Calculated properties

spin-polarised G₀W₀@HSE06 (with r2SCAN+U's spin-orbit coupling added) predicts that Fe₃In₂O₆ (iron indium oxide) (P-1) (start: HSE06) has an E_g (HSE06+G0W0+SOC) of 1.73 eV, a conduction band edge spin splitting (HSE06+G0W0 with SOC) of 0.00 eV and a HSE06+G0W0+SOC energy of the lowest empty d level relative to the conduction band minimum of 2.71 eV.

spin-polarised G₀W₀@HSE06 (with r2SCAN+U's spin-orbit coupling added) gives FeMoO3 (R-3) (start: HSE06) an E_g (HSE06+G0W0+SOC) of 1.30 eV, a conduction band edge spin splitting (HSE06+G0W0 with SOC) of 0.82 eV and a HSE06+G0W0+SOC energy of the lowest empty d level relative to the conduction band minimum of 0.00 eV.

spin-polarised G₀W₀@HSE06 (with r2SCAN+U's spin-orbit coupling added) gives Y2MnMoO6 (P21/c) (start: HSE06) an E_g (HSE06+G0W0+SOC) of 2.10 eV, a conduction band edge spin splitting (HSE06+G0W0 with SOC) of 0.60 eV and a HSE06+G0W0+SOC energy of the lowest empty d level relative to the conduction band minimum of 0.00 eV.